Simulation summary

- Zr3NbTe8 in R-3m, Al substituting for Nb, 1 in 4: PET-OMat-S (machine-learned potential) (remark: doubtful: it includes the strain energy of another functional's geometry) substitution energy 0.76 eV
- Sn<sub>4</sub>SbAs<sub>2</sub> in I-42m, Cd incorporated on the Sb sublattice (CdSb), 1 in 5: hybrid DFT (HSE06) mean density of states in a window of roughly ±0.4 eV centred on E<sub>F</sub> 0.204 states/eV per atom
- AlMn<sub>3</sub>Sc<sub>2</sub> in R-3m, neutral Mn vacancy (VMn), 24-atom cell: MVS mean density of states in a window of roughly ±0.4 eV centred on E<sub>F</sub> 0.969 states/eV per atom
- CuYSi in P6<sub>3</sub>/mmc, Zn incorporated on the Si sublattice (ZnSi), 1 in 8: PET-OMat-S (machine-learned potential) substitution energy 1.29 eV
- Ga<sub>3</sub>Pt<sub>3</sub>Mg in R-3, (0001) slab, 11.5 Å film: r2SCAN+SOC (remark: doubtful: it includes the strain energy of another functional's geometry) surface energy σ 1.12 J/m^2
- MgYSc4 in P4/mmm, La substituting for Y, 1 in 4: r2SCAN+SOC mean density of states in a window of roughly ±0.4 eV centred on E<sub>F</sub> 1.489 states/eV per atom
- SnIn<sub>2</sub>Au<sub>4</sub>Sb in Pmm2: MS0 (remark: doubtful: the cell and its end members may not have kept one structure) mixing energy relative to Au<sub>4</sub>In<sub>3</sub>Sb and Au<sub>4</sub>Sn<sub>3</sub>Sb in the Pmm2 structure 2.702 meV/atom
- arsenious oxide, Ge incorporated on the As sublattice (GeAs) (site 2 of 2) in a sheet, 1 in 8: r2SCAN+D3(BJ) substitution energy 0.49 eV
- Ga<sub>2</sub>ZnLa<sub>2</sub> in C2/m: DFT (LDA) mean density of states in a window of roughly ±0.4 eV centred on E<sub>F</sub> 0.755 states/eV per atom
- AuAg12In2Sn in P4mm, neutral Au interstitial, 32-atom cell: DFT (r2SCAN) displacement d<sub>max</sub> of the most displaced host atom 1.084 Å
- RhCo3Ni2Al6 in C2/m: DFT-PBEsol total magnetic moment per atom 0.10 μB per atom
- tetragonal Cs1 I4 Mg1 Rb1 in I4mm: r2SCAN+rVV10 mixing energy relative to Cs<sub>2</sub>MgI<sub>4</sub> and Rb<sub>2</sub>MgI<sub>4</sub> in the I4/mmm structure 1.465 meV/atom